Simulation summary

LAK on r²SCAN geometries gives an In atom (bonded to 5 O; 3.67 Å from the defect) at an O vacancy holding one H (charge +1; as H on metal; the missing O was bonded to 2 Ga and 1 Zn; nearest metals Zn at 2.0 Å, Ga at 2.5 Å, Ga at 3.3 Å, In at 3.6 Å and In at 3.7 Å) in amorphous InGaZnO4 with a low mass density of 4.75 g cm⁻³ (remark: such values missed their lab check, which had only other elements; a learned potential made the glass; includes a lasting rearrangement of the glass) an indium-115 quadrupolar coupling C_Q of 304 MHz.